First-principles data

Formula  System  Functional  Remark  Result
gallium nitride  As_N-Cd_Ga, charge 0, spin 1/2, about Cs symmetry, nucleus: Ga with 3 N at 1.92 to 1.94 Å and 1 As at 2.27 Å, 2.27 Å from the atom with the most spin, mean of 2 alike  hybrid DFT (HSE06)  -  ⁶⁹Ga nuclear quadrupole coupling eQV_zz/h 13.9 MHz; quadrupole asymmetry parameter 0.53; Voronoi atomic spin population ρ 0.010 electrons; PAW-sphere s spin population of the atom -0.003 electrons; local p-channel spin population (PAW-sphere projection) -0.002 electrons; d contribution to the site's PAW-sphere spin magnetisation 0.006 electrons
beta-gallium oxide  C_O-Sn_Ga, charge 0, spin 1/2, on the Ga site with 6 O at a mean 2.00 Å and the O site with 3 Ga at a mean 1.87 Å, about Cs symmetry, nucleus: Ga with 3 O at 1.86 to 1.89 Å and 1 C at 1.87 Å, 1.87 Å from the atom with the most spin, mean of 2 alike  PBEsol on HSE06 geometries  this charge is never the stable one  ⁶⁹Ga nuclear quadrupole coupling eQV_zz/h -36.9 MHz; Voronoi atomic spin population ρ 0.013 electrons